Simulation summary

1. tantalum molybdenum nitride (TaMo4N5) (space group Amm2): r2SCAN+SOC average volume per atom 10.2 Å³/atom
2. lanthanum nickel germanide (LaNiGe) (space group I41md): PET-OMat-S (machine-learned potential) bulk modulus B 85 GPa
3. magnesium cadmium zinc telluride (MgCd4ZnTe6) (space group P3m1): N12-SX calculated energy band gap 1.71 eV
4. In6Te5S (space group Cm): rVV10 E_f -0.33 eV atom⁻¹
5. tin cadmium zinc oxide (SnCdZnO3) (space group P-3m1): HSE06 average volume per atom 12.9 Å³/atom
6. Hf3VC2N2 (space group P4mm): r2SCAN mass per unit volume 11.43 g/cm^3, average nearest-neighbour interatomic distance 2.177 Å, cell parameter a 3.213 Å, c lattice constant 8.983 Å, mean distance between the vanadium site and the 6 closest atoms 2.235 Å
7. KAg3ZrSe4 (space group P-43m): r2SCAN cell parameter a 6.488 Å, mass per unit volume 4.680 g/cm^3, average nearest-neighbour interatomic distance 2.660 Å
8. lead tin bromide (Pb2SnBr6) (space group R-3m), at 3 GPa: HSE06 calculated min. direct gap 2.720 eV
9. ordered SnSe1.5S0.5 (space group C2): HSE12s (remark: doubtful: it includes the strain energy of another functional's geometry) alloy formation enthalpy from the I-42d parent compounds SnSe2 and SnS2 1.847 meV per atom
10. lithium silver bismuth bromide (Li2AgBiBr6) (space group R3): r2SCAN+D3(BJ) (remark: without LO-TO splitting) highest Γ-point phonon frequency 239 cm⁻¹
11. CrAl2Ga2 intermetallic (space group Fmmm): LDA bulk modulus B 103 GPa
12. Pd4Au intermetallic (space group Immm): PBEsol average volume per atom 15.0 Å³/atom
13. Al2Se2Te (space group I41md): r2SCAN cell parameter a 7.323 Å, c lattice constant 10.80 Å, mass per unit volume 3.894 g/cm^3, average nearest-neighbour interatomic distance 2.447 Å, min. Te–1NN distance 2.571 Å, d_max from Te to its first coordination shell 2.571 Å
14. potassium sodium indium chloride (KNa2InCl6) (space group R-3): PET-OMAD-S+D3(BJ) (machine-learned potential) bulk modulus B 23 GPa
15. Sr2Mn2OTe2F2 (space group I4/mmm), -1.5% uniaxial strain along [110], other dimensions held: CHGNet 0.3.0 (machine-learned potential) E_strain 1.228 meV per atom, axial stress under uniaxial loading (tensile positive) -1.234 GPa
16. SrMg2F6 (space group P-31m): LDA lowest zone-centre optic mode frequency (negative when imaginary) 101.7 cm⁻¹, average high-frequency dielectric constant 2.082, orientationally averaged refractive index in the long-wavelength limit 1.443, birefringence (ne − no) -0.001
17. hafnium gallium antimonide (Hf2GaSb3) (space group P-4m2), at 4.5 GPa: WC calculated energy band gap 0.00 eV
18. molybdenum diphosphide (space group C2/m): PBEsol electronic density of states near the Fermi level (within about 0.2 eV) 0.223 states/eV per atom, Hill shear modulus 126.5 GPa, isotropic Young's modulus in the Voigt–Reuss–Hill (VRH) scheme 312.2 GPa, direction-averaged Drude plasma frequency 2.547 eV, directionally averaged resistivity–mean free path product 33.28 10⁻¹⁶ Ω m², polycrystalline Poisson's ratio ν (Hill average) 0.234
19. Nb4InC2Te (space group P-6m2): HSE06 calculated energy band gap 0.00 eV
20. magnesium yttrium zirconium carbide (MgYZr2C) (space group P4/mmm): SCAN electronic density of states near the Fermi level (within about 0.2 eV) 0.610 states/eV per atom
21. Ge3Si5C8 (space group P3m1): PET-MAD-S 1.6 (machine-learned potential) E_f -0.07 eV atom⁻¹
22. cesium scandium sulfide (CsScS2) (space group P63/mmc), at 6 GPa: mTASK calculated min. direct gap 3.857 eV
23. Ca2AuAg intermetallic (space group P4/mmm): PET-OMAD-S (machine-learned potential) E_f -0.52 eV atom⁻¹
24. MgZrAg (space group P63/mmc): WC calculated energy band gap 0.00 eV